When Sc_{Si} in 4H-CSi (4H polytype, charge 0, spin 1/2, on the quasi-cubic site of Si, about Cs symmetry, nucleus: C with 4 Si at 1.87 to 1.89 Å, 2.95 Å from the atom with the most spin, mean of 2 alike) is calculated with HSE06, the ¹³C hyperfine tensor eigenvalue with the smallest absolute value is 0.74 MHz, the middle principal component of the carbon-13 HFC tensor (ordered by magnitude) is 0.98 MHz, the principal ¹³C hyperfine coupling constant of largest magnitude is 7.30 MHz and the core spin-polarisation contribution to the ¹³C Fermi contact term is -1.97 MHz.

We ran HSE06 on Hf_{C} in diamond (C) (charge -1, spin 1/2, about D2d symmetry, nucleus: C with 4 C at 1.54 Å, 5.28 Å from the atom with the most spin, mean of 8 alike) and found that its ¹³C hyperfine tensor eigenvalue with the smallest absolute value is 3.57 MHz, its middle principal component of the carbon-13 HFC tensor (ordered by magnitude) is 3.71 MHz, its principal ¹³C hyperfine coupling constant of largest magnitude is 3.88 MHz and its core spin-polarisation contribution to the ¹³C Fermi contact term is 0.05 MHz.